Calculated properties

- wurtzite GaN, (Fe_Ga–Sn_Ga) defect complex, charge 0, spin 2, about Cs symmetry, nucleus: Ga with 4 N at 1.90 to 1.97 Å, 3.2 Å from the atom with the most spin, mean of 2 alike: HSE06 hybrid DFT e²qQ/h for ⁶⁹Ga -12.1 MHz, η_Q 0.45, Voronoi spin population of the atom 0.007 electrons, site-projected net spin of s character (PAW sphere) 0.001 electrons, local p-channel spin population (PAW-sphere projection) 0.002 electrons, d-orbital spin population in the atom's PAW sphere 0.003 electrons